Simulation summary

Q: What does DFT (r2SCAN) give for the V$_{\mathrm{O}}$–Zr$_{\mathrm{Hf}}$ complex in baddeleyite-type HfO$_2$ (charge 0, on the O site with 4 Hf at 2.14 to 2.25 Å, atom: Zr with 6 O at 2.05 to 2.25 Å, part of the defect) (remark: the vacancy's electrons may be shared out unevenly)?
A: The Zr Bader charge q (ground state) is 2.04 e.

Task: estimate the DFT (r2SCAN) result for the point defect N$_{\mathrm{O}}$ in ordered Hf$_{0.5}$Zr$_{0.5}$O$_2$ (space group Pc) (+3 charge state, polar o-phase, Hf and Zr ordered on alternate (001) planes, O site with O–Zr = 2.04–2.16 Å (×2) and O–Hf = 2.13 Å (×1)).
Answer: Bader atomic charge at a single Zr site (distance to defect centre: 3.1 Å) 2.65 e, Bader atomic charge at a single O site (distance to defect centre: 3.1 Å) -1.32 e, mean Bader charge per atom for 2 O atoms lying 3.2 Å from the defect center -1.33 e, Bader atomic charge at a single Zr site (distance to defect centre: 3.5 Å) 2.68 e, Bader atomic charge at a single Hf site (distance to defect centre: 3.5 Å) 2.65 e and Bader atomic charge at a single O site (distance to defect centre: 3.7 Å) -1.34 e

Q: What does r2SCAN on r2SCAN+rVV10 geometries give for a surface Zr atom (bonded to 6 O, and to Cl of the adsorbate; 1.7 Å below the adsorbate-free surface's top heavy atom) beside reacted HCl (split into Cl (on Zr) and H (on O)) on OH-terminated m-ZrO$_2$(-111) (4.5 bridging OH nm⁻²) (coverage 0.75 × 10¹⁴ cm⁻²) (remark: other products may be lower)?
A: The ground-state q$_{Bader}$(Zr) is 2.63 e and the Zr Bader charge (core-hole state, incl. hole charge) is 2.65 e.

Task: estimate the r2SCAN on r2SCAN+rVV10 geometries result for a Zr atom (in C9H17N2O3Zr; bonded to 2 N and 5 C, and to O of the surface) of the adsorbed product of the step O-Zr(C5H5)(NMe2)2* + O3 → O-Zr(C5H5)(NMe2)(NMeCH2-OOOH)* (earlier: ZrCp(NMe2)3 binds at O-H and loses NMe2 as HNMe2) on α-cristobalite SiO2(101) with 4.9 single silanols per nm² (coverage 0.61 per nm²) (remark: the product may have lower forms).
Answer: ground-state q$_{Bader}$(Zr) 2.36 e, Zr Bader charge (core-hole state, incl. hole charge) 2.25 e and increase in the adsorbate's Bader electron population with the core hole (an overestimate of the charge transfer) 0.21

Q: What does r2SCAN on r2SCAN+rVV10 geometries give for a Zr atom (in Cl3Zr; bonded to 3 Cl, and to 4 N of the surface) of the adsorbed product of the step N-H* + ZrCl4 → N-ZrCl3* + HCl on β-Si3N4(0001) with 6.0 NH2 and 6.0 NH per nm² (coverage 0.67 per nm²) (remark: the product may have lower forms)?
A: The ground-state q$_{Bader}$(Zr) is 2.45 e.

Q: What does DFT (r2SCAN) give for a Zr atom (bonded to 7 O at 2.04 to 2.23 Å; 5.1 Å into the orthorhombic Hf0.5Zr0.5O2 from the electrode's outer plane that the polarization points towards) in a stack of orthorhombic Hf0.5Zr0.5O2 between W(001) electrodes (remark: one small model of the interface)?
A: The q$_{Bader}$(Zr) in the ground state is 2.66 e.

Q: What does r2SCAN on r2SCAN+rVV10 geometries give for a surface Zr atom (bonded to 5 N; 0.1 Å below the surface's top heavy atom; one of 13 alike) of bare ZrN(100)?
A: The ground-state q$_{Bader}$(Zr) is 1.98 e and the Zr Bader charge (core-hole state, incl. hole charge) is 1.60 e.

Task: estimate the r2SCAN+rVV10 result for isolated zirconium atom on a free-standing hexagonal BN monolayer with a single boron vacancy (at its adsorption site).
Answer: q$_{Bader}$(Zr) 1.69 e, site-projected moment of Zr (Hirshfeld scheme) 0.92 μB, M$_{tot}$ 1 μB and shortest zirconium–nitrogen distance 1.99 Å